Calculated properties

TaSn₂S₂Se₄ (No. 156), Vac_Ta⁰, 36-atom supercell | SCAN+rVV10 | DOS within ~0.4 eV of E_F 0.218 states/eV per atom
TiCuAl₅ (No. 160) | DFT-r2SCAN | DOS within ~0.4 eV of E_F 0.547 states/eV per atom
MnB₂ (No. 191) | HISS | DOS within ~0.4 eV of E_F 0.050 states/eV per atom | maximum local spin moment 3.463 μ_B [expt.: ordered moment 2.6 μB (for Mn, 77 K)]
Mn3Sn2Se2 (R-3m), Ge substituting for Sn (12-fold site), 1 in 8 | DFT-r2SCAN | DOS within ~0.4 eV of E_F 0.588 states/eV per atom | spin polarization around the Fermi energy -2.33 % | net spin magnetic moment per cell 31.2 μ_B | maximum local spin moment 2.820 μ_B